Q: What does DD-r2SCANH with spin-orbit coupling give for W2InNaO8 in P2/c?
A: The computed band-gap energy is 5.79 eV.

Q: What does r2SCAN, against HSE06's band edges give for a Co(Te) center in V2Te2O9 in Fdd2?
A: The donor depth below Ec is 2.12 eV, the acceptor ionization energy is 1.53 eV and the ionization energy of the deepest defect level, measured from the nearer band edge is 1.53 eV.

Task: estimate the DFT-r2SCAN result for tetragonal Cu3AsS4.
Answer: B0 82 GPa

Task: estimate the r2SCANh result for CaMg(AsO4)F in C2/c.
Answer: E_f -2.75 eV per atom

Q: What does DFT-r2SCAN give for Pt2Mg13 in P-1?
A: The E_f is -0.29 eV per atom.

Q: What does the study of doping limits (r2SCAN, against HSE06's band edges) give for orthorhombic Cu2BaS2?
A: The depth of the n-type pinning level below the bottom of the conduction band is 1.59 eV and the VBM-referenced Fermi energy at the hole-doping limit is -0.56 eV.

Task: estimate the DFT-HSE06 result for KUBr6 in R-3.
Answer: computed minimum direct band gap 2.85 eV and computed band gap including spin-orbit coupling 2.63 eV

Task: estimate the DFT-r2SCAN result for an OsY2C2(010) slab in Pnma.
Answer: work function Φ 3.45 eV

Task: estimate the DFT-r2SCAN result for the (010) surface of Lu7Bi8MnO32 in C2.
Answer: specific surface energy 0.94 J m⁻²

Task: estimate the DFT-r2SCAN result for GaBa3O in Pm-3m.
Answer: mass density 5.16 g cm⁻³, energy relative to the most stable decomposition products 23 meV per atom, cohesion energy 3.65 eV per atom and electronic density of states at the Fermi level N(EF) 0.70 per eV per atom

Q: What does r2SCANh give for MgAgSb in F-43m?
A: The net magnetic moment μ is 0.00 μB per atom.

Task: estimate the r2SCAN, from the Fermi surface result for Al2Ga2Co3 in R-3m.
Answer: direction-averaged plasma frequency 3.09 eV

Q: What does DFT-r2SCAN give for a Ca5Si2N6(11-3) slab in C2/m?
A: The specific surface energy is 1.17 J m⁻².

Task: estimate the DFT-r2SCAN result for PbBaSi2O6 in Cmcm.
Answer: E_f -2.82 eV per atom

Task: estimate the r2SCAN+rVV10 result for Hf2AsTe2 in R-3m (temperature: 1300, phases: crystal).
Answer: mean atomic volume of the crystalline phase from first-principles MD at 1300 K 26.91 A^3/atom

Task: estimate the DFT-r2SCAN result for full-Heusler VRu2Si.
Answer: B0 274 GPa

Q: What does DFT-r2SCAN give for the (101) surface of θ-CuAl2 in I4/mcm?
A: The work function Φ is 4.62 eV.

Task: estimate the DFT-r2SCAN result for an AlTiZr(10-13) slab in P63/mmc.
Answer: specific surface energy 2.02 J m⁻²

Q: What does DFT-HSE06 give for AgK5O2Se in P4/mmm?
A: The computed band-gap energy is 2.83 eV.

Task: estimate the the study of doping limits (r2SCAN+rVV10, against HSE06's band edges) result for MgAl2S4 in R-3m.
Answer: depth of the n-type pinning level below the bottom of the conduction band 0.667 eV and VBM-referenced Fermi energy at the hole-doping limit 1.08 eV

Q: What does r2SCAN+rVV10 give for CrFe4Na3O9 in C2/c?
A: The E_f is -1.90 eV per atom.

Q: What does DFT-r2SCAN give for Y5Si3 in P63/mcm?
A: The average volume per atom is 24.8 A^3/atom.

Task: estimate the r2SCAN+rVV10 result for Nb2TiC in Cmmm.
Answer: net magnetic moment μ 0.00 μB per atom

Q: What does DFT-r2SCAN give for a B2 CdSr(110) slab (remark: on (110), N next to Sr, H to Cd and Sr)?
A: The Ea(NH3(g) dissociative adsorption, r2SCAN) is 0.38 eV, the dissociation barrier of adsorbed NH3 (r2SCAN) is 1.07 eV, the transition-state (TS) energy for NH3 splitting at the r2SCAN level is 0.378 eV and the r2SCAN dissociative adsorption energy of NH3 (adjacent fragments) is -1.05 eV.